Simulation summary

FrLiPo2Zn in I-4m2, Sb_Po, site fraction 1/10
functional: DFT-HSE06
lattice constant a: 4.596 Å
lattice constant c: 16.47 Å
mean distance from the doped site to its 4 nearest neighbours: 2.809 Å
change in volume per atom: -0.412 %

SSeSi in P2_1/c, 2D form, 1L nanosheet
functional: rVV10
electron affinity: 3.50 eV

Cu8Ni2RhRu in I4/mmm
functional: PET-OMat-S (machine-learned potential)
transverse speed of sound in a polycrystal: 2.461 km/s
elastic Debye temperature: 359.2 K

Al2AsIn2P3 in Fmm2, Sn_As, site fraction 1/4
functional: BLYP
remark: doubtful
net spin moment of the cell: 0.148 μB
largest spin moment on one atom: 0.038 μB